- 2H-tungsten ditelluride in P63/mmc: r2SCAN+rVV10 density 9.46 g/cm³, cohesive energy 4.55 eV/atom; vs expt.: WTe2 (Pmn21): density 9.43 g/cm³
- hexagonal Sc2GaN in P63/mmc: DFT-PBEsol density 4.68 g/cm³, energy above competing phases 65 meV/atom, states at Fermi level 0.53 per eV per atom
- hexagonal CoAl6Si2 in P-62m: DFT-r2SCAN density 3.38 g/cm³, energy above competing phases 73 meV/atom, cohesive energy 4.06 eV/atom, states at Fermi level 0.18 per eV per atom
- orthorhombic BaAu in Cmcm: DFT-r2SCAN density 8.23 g/cm³, energy above competing phases -28 meV/atom, cohesive energy 3.52 eV/atom, states at Fermi level 0.74 per eV per atom
- triclinic K3CuO3 in P-1: r2SCAN+U density 3.20 g/cm³, energy above competing phases -2 meV/atom
- monoclinic ordered Hf0.5Zr0.5Cl4 in Cc: r2SCAN+rVV10 density 3.50 g/cm³, energy above competing phases 42 meV/atom, cohesive energy 4.44 eV/atom
- orthorhombic Nb2BeSi3 in Amm2: DFT-r2SCAN density 5.44 g/cm³, cohesive energy 5.53 eV/atom, states at Fermi level 0.21 per eV per atom
- LaIr3B2 in P6/mmm: DFT-r2SCAN density 14.69 g/cm³, energy above competing phases 41 meV/atom, cohesive energy 6.99 eV/atom, states at Fermi level 0.32 per eV per atom
- orthorhombic zinc germanium nitride (ZnGeN2) in Pmc21: DFT-r2SCAN density 6.06 g/cm³, energy above competing phases 26 meV/atom, cohesive energy 4.02 eV/atom
- tetragonal PbV4O9 in P4/n: r2SCAN+U density 5.00 g/cm³, energy above competing phases 26 meV/atom
- TlSbSe2 in P21/c: r2SCAN+rVV10 density 6.78 g/cm³, energy above competing phases 8 meV/atom, cohesive energy 3.00 eV/atom
- InGa3O6 in Cm: DFT-r2SCAN density 5.97 g/cm³, energy above competing phases 96 meV/atom, cohesive energy 4.73 eV/atom
- trigonal Mg3B4O in P-3m1: DFT-r2SCAN density 2.88 g/cm³, energy above competing phases 20 meV/atom, cohesive energy 4.95 eV/atom, states at Fermi level 0.15 per eV per atom
- LaBiFe2O6 in R3: r2SCAN+U density 7.50 g/cm³, energy above competing phases 14 meV/atom
- orthorhombic AlNbO3 in Pca21: DFT-r2SCAN density 5.08 g/cm³, cohesive energy 6.61 eV/atom
- trigonal NaSrAu2Sb2 in P-3m1: DFT-r2SCAN density 7.43 g/cm³, energy above competing phases 34 meV/atom, cohesive energy 3.16 eV/atom, states at Fermi level 0.43 per eV per atom
- orthorhombic Si2(CN2)N2 in Cmc21: DFT-r2SCAN density 2.23 g/cm³, energy above competing phases 85 meV/atom, cohesive energy 5.93 eV/atom
- double perovskite barium indium tantalate: DFT-r2SCAN density 7.73 g/cm³, energy above competing phases -71 meV/atom, cohesive energy 6.13 eV/atom
- HBO2 in C2: DFT-r2SCAN density 2.62 g/cm³, cohesive energy 5.51 eV/atom; vs expt.: HBO2 (phase not stated): density 2.486 g/cm³
- zinc-blende BePo in F-43m: DFT-r2SCAN density 7.16 g/cm³, energy above competing phases -115 meV/atom, cohesive energy 3.11 eV/atom; vs expt.: density 7.3 g/cm³ (sphalerite)
- Na2SO3 in P-3: r2SCAN+rVV10 density 2.77 g/cm³, energy above competing phases 61 meV/atom, cohesive energy 4.16 eV/atom; vs expt.: density 2.63 g/cm³ (printed as specific gravity), cohesive energy 2364 kJ/mol (enthalpy of atomisation at 298.15 K)
- orthorhombic CsCuAl2Te4 in Ama2: r2SCAN+rVV10 density 4.80 g/cm³, cohesive energy 3.48 eV/atom
- tetragonal NbCu3 in P4/nmm: DFT-r2SCAN density 8.94 g/cm³, energy above competing phases 50 meV/atom, cohesive energy 4.49 eV/atom, states at Fermi level 0.45 per eV per atom
- orthorhombic GeBPN4 in I212121: DFT-r2SCAN density 4.65 g/cm³, cohesive energy 5.10 eV/atom
- rhombohedral Li3Cu3Mg15Ni16TaO38 in R3: r2SCAN+U density 5.46 g/cm³, energy above competing phases 40 meV/atom
- orthorhombic magnesium orthosilicate (Mg2SiO4) in Cmc21: DFT-r2SCAN density 3.85 g/cm³, energy above competing phases 208 meV/atom, cohesive energy 5.65 eV/atom; vs expt.: Mg2SiO4 (forsterite, Pnma): density 3.2 g/cm³
- orthorhombic Sr2Ag2Hg2Nb3O10 in Cmmm: r2SCAN+rVV10 density 7.01 g/cm³, energy above competing phases 83 meV/atom, cohesive energy 5.57 eV/atom, states at Fermi level 0.06 per eV per atom
- tetragonal iron tetraboride (FeB4) in P42/nmc: DFT-r2SCAN density 4.91 g/cm³, cohesive energy 5.83 eV/atom
- W(TeO3)3 in P63: r2SCAN+rVV10 density 6.58 g/cm³, energy above competing phases 57 meV/atom, cohesive energy 4.62 eV/atom
- SrFe2O4 in Pnma: DFT-r2SCAN density 5.54 g/cm³, energy above competing phases 99 meV/atom, cohesive energy 5.28 eV/atom
- simple cubic bismuth: r2SCAN+rVV10 density 10.27 g/cm³, cohesive energy 2.49 eV/atom, states at Fermi level 0.525 per eV per atom; vs expt.: Bi (R-3m): cohesive energy 207.1 kJ/mol (atomisation enthalpy at 298 K); Bi (rhombohedral, R-3m): density 9.8 g/cm³ (298 K)
- monoclinic SrTa4O8 in Cm: DFT-r2SCAN density 9.59 g/cm³, energy above competing phases 17 meV/atom, cohesive energy 7.27 eV/atom, states at Fermi level 0.12 per eV per atom